Calculated properties

Formula, Symmetry, Case, experimental value, Functional, Remark, Result
C3H3N7S3, "P-1, triclinic", at 4.5 GPa, -, r2SCAN+D3(BJ), -, "calculated direct gap Eg,dir 0.706 eV"
Ga4AlP5, "R3m, rhombohedral", -, -, HSE06 hybrid DFT, -, "calculated direct gap Eg,dir 2.701 eV"
In4Ga2Se5S, "P3m1, trigonal", -, -, TASK, -, "calculated direct gap Eg,dir 1.659 eV"
TiSn2O6, "P-31m, trigonal", -, -, evGW0@PBEsol, -, "calculated direct gap Eg,dir 4.662 eV"
Ba2BiSbO6, R-3, -, -, HSE06 hybrid DFT, -, "calculated direct gap Eg,dir 3.977 eV; directionally averaged hole effective mass (harmonic mean) 0.683 m₀"
Cs2PdF3I, "Amm2, orthorhombic", -, -, HSE06 hybrid DFT, -, "calculated direct gap Eg,dir 2.603 eV"
Mg2SnZnO4, P2/m, at 8 GPa, -, HSE06 hybrid DFT, -, "calculated direct gap Eg,dir 1.917 eV"
PF3, "Ama2, orthorhombic", +0.75% biaxial strain in the (100) plane, -, r2SCAN+D3(BJ), -, "calculated direct gap Eg,dir 6.329 eV"
MgHg2Zn2S5, C2221, -, -, HSE12s, -, "calculated direct gap Eg,dir 1.840 eV"
C28H14O6, "P21/c, monoclinic", at 2 GPa, -, rVV10, doubtful: the cell isn't fully relaxed, "calculated direct gap Eg,dir 0.374 eV"
K2Cu2TiSe4, "C222, orthorhombic", -, -, B3PW91, -, "calculated direct gap Eg,dir 2.832 eV; optical transition energy (median) 6.476 eV"
KIrO2, "P-3m1, trigonal", -, -, WC, -, "calculated direct gap Eg,dir 1.800 eV"
Ga3Al5PAs7, "R3m, rhombohedral", at 3 GPa, -, DFT (PBEsol), -, "calculated direct gap Eg,dir 1.274 eV"
Bi2YS4I, "C2/m, monoclinic", -, -, RS-DDH, -, "calculated direct gap Eg,dir 1.905 eV"
In3GaS4, "Cm, monoclinic", "+2% biaxial strain in the (100) plane, other dimensions held", -, TASK, -, "calculated direct gap Eg,dir 1.702 eV"
BaPtO3, "Cmcm, orthorhombic", on the lattice of SrPtO3, -, HSE06 hybrid DFT, -, "calculated direct gap Eg,dir 2.556 eV"
SrPbMo2O8, I-4, "+1.6% uniaxial strain along [001], other dimensions held", -, HSE06 hybrid DFT, -, "calculated direct gap Eg,dir 4.781 eV; energy difference ΔE with respect to the unstrained lattice 0.835 meV per atom; longitudinal stress in uniaxial tension (+) or compression (−) 1.485 GPa"
GaSeTe, P1, -, -, HISS, -, "calculated direct gap Eg,dir 1.921 eV; directionally averaged hole effective mass (harmonic mean) 0.406 m₀"
RbTlSc2Se4, "P-6m2, hexagonal", on the lattice of RbTlSc2S4, -, HSE06 hybrid DFT, -, "calculated direct gap Eg,dir 2.512 eV; G_Hill 35.77 GPa; VRH Young's modulus 92.22 GPa; C11 107.8 GPa; C12 49.57 GPa; C13 53.14 GPa"
Hg2TeS, P1, +2.4% uniaxial strain along [100], -, DFT (PBEsol), -, "calculated direct gap Eg,dir 0.768 eV"
SnSiGe2, "Amm2, orthorhombic", -, -, M06-SX, -, "calculated direct gap Eg,dir 0.564 eV"
PtS, "P42/m, tetragonal", -, "PtS (tetragonal, B17, P42/mmc): optical gap = 0.8 eV (polycrystal)", CAM-B3LYP, -, "calculated direct gap Eg,dir 4.281 eV"
Mg3Sn4GeO8, "Pm, monoclinic", at 6 GPa, -, r2SCAN0, -, "calculated direct gap Eg,dir 1.711 eV"
CdI3, "C2, monoclinic", +2.4% biaxial strain in the (100) plane, -, DD-r2SCANH, -, "calculated direct gap Eg,dir 3.649 eV; optical transition energy (median) 7.410 eV"